Crystal	Symmetry	Case	Functional	Remark	Result
ZrSiO4	I41/amd	P on Si's site next to Y on Zr's site	hybrid DFT (HSE06)	-	magnetic moment (q = +1) 1 μB; magnetic moment (q = 0) 0 μB; magnetic moment (q = -2) 0 μB
In$_2$Se$_3$	Cc	In self-interstitial ($\mathrm{In_{i}}$)	DD-RSH-CAM	further charges may be stable	(3+/1+) level relative to the valence band maximum 1.30 eV; (3+/1+) level's depth below the conduction band minimum 0.51 eV; (1+/0) level relative to the valence band maximum 1.80 eV; (1+/0) level's depth below the conduction band minimum 0.02 eV
Tl$_3$Ho	Pm-3m	(111) facet, top layer Tl3Ho, then Tl3Ho	DFT (r2SCAN)	-	surface energy per unit area 0.6 J/m²
ordered Ta$_{0.2}$Nb$_{0.8}$Mo	P4/mmm	(110) facet, top layer TaNb$_4$Mo$_5$, then TaNb$_4$Mo$_5$	DFT (r2SCAN)	-	azimuthally averaged tensile surface stress 3.9 N/m
pyrite-type MgSe$_2$	Pa-3	F at the Se position ($\mathrm{F_{Se}}$)	r2SCAN with HSE06 band edges	further charges may be stable	E$_{ZPL}$ (electron capture, initial charge 0) 1.69 eV; E$_{rel}$ (e⁻ capture at q = 0) 0.42 eV; average vibrational quantum for electron capture by a centre of charge 0 27 meV; lower bound on the Huang–Rhys factor S for electron capture in charge state 0 15.6; classical electron capture barrier ΔE$_b$ (initial charge 0) 0.95 eV; photoluminescence peak energy for radiative recombination of a conduction-band electron with the defect in charge state 0 1.26 eV
Tb7RhI12	R-3	interstitial H, optimal growth conditions for forming the defect	r2SCAN+rVV10 with HSE06 band edges	further charges may be stable	formation energy (charge +1, Fermi level at VBM) 0.30 eV
alpha-KHF$_2$	I4/mcm	small electron polaron	DFT (r2SCAN)	no self-trapped carrier was found	self-trapping energy 0.00 eV
m-ZrO$_2$	-	O self-interstitial next to Si at the Zr position ($\mathrm{O_{i}}$–$\mathrm{Si_{Zr}}$)	hybrid DFT (HSE06)	the host may rearrange around Si_Zr–O_i(+2)	(2+/1+) level relative to the valence band maximum 1.03 eV; (2+/1+) level's depth below the conduction band minimum 4.18 eV
alpha-SrCN$_2$	-	N self-interstitial ($\mathrm{N_{i}}$)	DD-RSH-CAM	-	(2−/3−) level relative to the valence band maximum 5.45 eV; (2−/3−) level's depth below the conduction band minimum 0.95 eV
walstromite (Ca$_2$BaSi$_3$O$_9$)	-	N at the O position ($\mathrm{N_{O}}$), Wyckoff position 2i (0.14, 0.86, 0.35), at the chemical potential limit that most favours the defect	r2SCAN with HSE06 band edges	-	ΔH$_f$ (E$_F$ = E$_{VBM}$ + E$_g$/2) 1.02 eV
SrSe$_2$O$_5$	P-1	(010) facet, top layer O, then O and O, from the bulk band edges	hybrid DFT (HSE06)	-	electron affinity χ 3.3 eV
InGeTaS$_5$	P-1	(101) facet, top layer 3 S, then InS$_2$	DFT (r2SCAN)	-	outward displacement of the outermost S atoms relative to the slab centre 0.02 Å
Ag2TeSe3	Cc	(001) surface, ending in half a plane of Se over Se	r2SCAN+rVV10	-	workfunction 5.5 eV
BaZnF4	Cmc21	(110) surface, ending in F over Ba	DFT (r2SCAN)	-	E$_{SS}$ − E$_V$ (filled surface states) 0.11 eV; azimuthally averaged tensile surface stress 0.3 N/m
ZrRhNaO$_4$	Imma	antisite Zr on the Rh sublattice ($\mathrm{Zr_{Rh}}$)	hybrid DFT (HSE06)	-	(1+/0) level relative to the valence band maximum 1.90 eV; (1+/0) level's depth below the conduction band minimum 1.18 eV; (0/1−) level relative to the valence band maximum 2.45 eV; (0/1−) level's depth below the conduction band minimum 0.63 eV
ordered Cd$_{0.125}$Zn$_{0.875}$Se	F-43m	Li at the Zn position ($\mathrm{Li_{Zn}}$), 4b site (0.5, 0.5, 0.5)	r2SCAN with HSE06 band edges	-	(0/1−) level relative to the valence band maximum 0.12 eV; (0/1−) level's depth below the conduction band minimum 2.09 eV